* Na$_4$SrC$_3$N$_6$ in Im$\bar{3}$m, temperature: 300: PET-OMAD, anharmonic (SCPH), on a structure that the potential relaxed and DFT didn't MLIP-based SCPH lowest static phonon frequency of the superlattice at 300 K 55 cm-1, static ω of the softest cell-doubling phonon (T = 300 K, SCPH, ML potential) 64 cm-1, anharmonicity measure σ including zero-point motion at 300 K from SCPH with a machine-learned potential 0.27, vibrational free energy F$_{vib}$ at T = 300 K (SCPH, ML potential) 43.7 meV per atom, minimum T with no imaginary phonon modes (SCPH + MLIP) 0.0 K, lattice anharmonicity σ at 300 K (SCPH with a machine-learned force field, zero-point effects omitted) 0.34
* SrAs$_2$ in P2$_1$/c, temperature: 300: PET-OMAD, anharmonic (SCPH), on a structure that the potential relaxed and DFT didn't MLIP-based SCPH lowest static phonon frequency of the superlattice at 300 K -21 cm-1, static ω of the softest cell-doubling phonon (T = 300 K, SCPH, ML potential) -10 cm-1, static-limit frequency of the softest q = 0 optical phonon (if polar) at 300 K from SCPH with a machine-learned force field -21 cm-1, anharmonicity measure σ including zero-point motion at 300 K from SCPH with a machine-learned potential 0.37, lattice anharmonicity σ at 300 K (SCPH with a machine-learned force field, zero-point effects omitted) 0.37